Calculated properties

optB88-vdW//rev-vdW-DF2 predicts that the surface reaction cyclo[CCCCHCHCH](a) → CCHCHCHCC(a) on the Ru(10-15) facet (remark: not checked against measurements) has a reaction energy with each species adsorbed separately of -0.97 eV.
rev-vdW-DF2 gives CHNH2_ads → CHNH_ads + H_ads on aluminum-terminated Al3Ti(110) (remark: not checked against measurements) a reaction energy with each species adsorbed separately of -0.30 eV.
r2SCAN+rVV10 predicts that one CO molecule in amorphous SiO2 of low density (at one cell's bottleneck, in a ring of 10 Si and 10 O atoms, centred 2.86 Å from the nearest atom of the undisturbed glass, closest contact O to O 2.92 Å, at the transition state) (remark: the glass is a bond-switching model) has a QTAIM charge of the molecule of 0.00 e, an intramolecular bond length of 1.135 Å, a Δr_max of the host atoms of 0.09 Å and a strain energy stored in the glass of 0.01 eV.
B2GP-PLYP-D3(BJ)//ωB97X-D3(BJ) gives the gas-phase dissociation GaMe(OMe)2 → Ga(OMe)2 + CH3 (remark: not checked against measurements) a bond dissociation energy at 0 K of 3.20 eV.
DFT (r2SCAN) gives Ta at the coincidence interface of Cu(111) with Ti-terminated TiN(111) (substituting for Cu 1.1 Å from the interface plane, one solute atom per 0.66 nm², matched at 4:3 surface cells, rotated by 30°, TiN strained by -2.4% and -2.4%) (remark: not checked against measurements; an idealized interface, with no sites tried inside the TiN) a dopant or impurity segregation energy, bulk Cu substitutional site as zero (negative if trapped) of -0.17 eV.
DD-r2SCAN + one-dimensional multiphonon theory with HSE06 coupling gives the point defect C_O in beta-Ga2O3 (on the O site with 3 Ga neighbours at a mean 1.91 Å, net spin 1 μB at charge +3 and 0 μB at charge +2, in a metastable form at charge +2) (remark: it has rearranged away from the named sites; one charge is never the lowest (negative U); near or past the s-wave limit, so it only shows fast capture; such values missed their lab check badly, and real capture can be far faster) a direct MPE electron capture cross section at 300 K (initial charge +3) of 3.4e-13 cm².
harmonic transition-state theory on RPBE//rev-vdW-DF2 predicts that the O-transfer step from adsorbed OSiO to the Mo(110) surface, OSiO* → SiO* + O* has a log10 k_fwd (s⁻¹) at 200 °C of 11.8, a log10 k_fwd (s⁻¹) at 300 °C of 12.0, a log10 k_fwd (s⁻¹) at 400 °C of 12.1 and a log10 of the reverse reaction rate per site in s⁻¹ at unit coverages and 300 °C of 5.6.
transition-state theory on HSE06-D3(BJ)//r2SCAN+rVV10 gives the reaction Si2H6(g) → SiH3* + SiH3* (dissociative adsorption) at two neighbouring rebonded atoms at a step's foot (bare Ge and bare Ge) on otherwise hydrogen-covered silicon (001)-(2×1) surface with SB steps in the rebonded configuration (4.73 nm² cell) (remark: r2SCAN+rVV10 missed its lab check on barriers) a log10[k(800 °C)/s⁻¹], starting from the adsorbed state of 10.4 and a log10[k(1000 °C)/s⁻¹], starting from the adsorbed state of 10.6.
PBE0-D3(BJ)//ωB97X-D3(BJ) gives the gas-phase dissociative ionization e⁻ + InMe(tBu) → In(tBu) + CH3⁺ + 2 e⁻ (remark: not checked against measurements) a thermochemical threshold at 0 K of 11.18 eV.
rev-vdW-DF2//r2SCAN+rVV10 gives the reaction Ge-H* + Sn(NMe2)4 → Ge-Sn(NMe2)3* + HNMe2 (ligand exchange on a hydrogen-ended surface) on Ge(100) (2×1) surface with two H per dimer, one on each dimer atom (1.28 nm² cell) (remark: not checked against measurements) an activation barrier relative to the adsorbed state of 0.12 eV, a transition-state energy relative to the separated reactants of -0.49 eV, an activation energy of the reverse reaction starting from the adsorbed products of 1.08 eV and an energetic span δE, max(E_j − E_i) with state j after state i, desorption included of 0.21 eV.
HSE06 ΔSCF on r2SCAN geometries predicts that the (F_O–Mg_In) defect complex in c-In2O3 (charge 0, on the In site with 6 O at 2.18 Å, atom: O with 1 Mg at 2.06 Å and 3 In at 2.11 to 2.21 Å, 2.1 Å from the defect) (remark: such values missed their lab check) has an O 1s core-electron binding energy shift (ΔCEBE) relative to the pristine lattice of -0.37 eV.
DFT-PBEsol gives an anatase TiO2 supercell of 8 formula units with 2 In and 1 W substituting for Ti (lowest arrangement found, stress-free, space group P1, the ideal anatase cell's axes a ≤ b) (remark: the same calculation in PBEsol on the r2SCAN+rVV10 structure missed its lab check) a high-frequency dielectric constant along a of 5.82, an ε_∞ (E ∥ b) of 5.65 and an electronic (ion-clamped) permittivity along c of 5.48.
r2SCAN-D4//ωB97X-D3(BJ) gives the gas-phase dissociative ionization e⁻ + Co(NH2)(chd) → Co(NH2) + chd⁺ + 2 e⁻ (chd: 1,3-cyclohexadiene) (remark: not checked against measurements; a ground state's spin is unsure) a thermochemical threshold at 0 K of 9.99 eV.
r2SCAN-D4/SMD//B3LYP-D4 predicts that aqueous Si-O scission with NH2O⁻ as the etching species (Si(OSiH3)(OH)2-OSiH3 cluster for SiO2) (3 further explicit waters, etchant at 1 mol/L, associative path) (remark: this method missed its lab check) has a Gibbs free energy barrier at 25 °C (largest rise from the reactants or any preceding minimum) of 62.1 kJ/mol and a log10(k_Eyring/s⁻¹) per bond at 25 °C with 1 mol/L etchant of 1.9.
ωB97M-V//r2SCAN+rVV10 with a CCSD(T) cluster correction gives the etch step (*Si)2(*SiH)SiH + HF(g) + NH3(g) → (*Si)2(*SiH)SiF + H2(g) + NH3(g) (HF replacing H, with NH3 as the proton's relay) on silicon (100)-(2×1) with a single hydrogen on each dimer atom (1.18 nm² cell) (remark: r2SCAN+rVV10 missed its lab check on barriers; a barrierless path may exist; a higher saddle may lie on the way; the saddle covers only a later part of the step) an activation barrier relative to the adsorbed state of 0.85 eV and a transition-state energy relative to the separated reactants of 0.03 eV.
hybrid DFT (HSE06) gives calcium-doped HfO2, monoclinic P21/c polymorph, 6.25% cation-site substitution, 3.12% of O sites vacant as compensation (stress-free, one quasi-random Hf30Ca2O62 cell) a mean static relative permittivity at constant strain of 16.8, a minimum principal value of the static relative permittivity tensor at fixed strain of 14.6, a middle principal static relative permittivity at fixed strain of 17.3 and a largest principal static relative permittivity ε^S of 18.4.